Computed values

| crystal | case | theory | remark | barrier for the reverse step, starting from the adsorbed products [eV] |
|---|---|---|---|---|
| OH-terminated α-quartz SiO2(0001) (9.7 geminal silanols/nm²) | etch step (*O)2SiF(OH) + HF(g) + H2O(g) → (*O)SiF2(OH) + *OH + H2O(g) (HF breaking the Si-O back bond, with H2O as the proton's relay), simulation cell with a 1.44 nm² cross-section parallel to the surface | ωB97M-V//r2SCAN+rVV10 | r2SCAN+rVV10 missed its lab check on barriers; a higher saddle may lie on the way; the saddle covers only a later part of the step; the saddle covers only part of the step | 0.67 |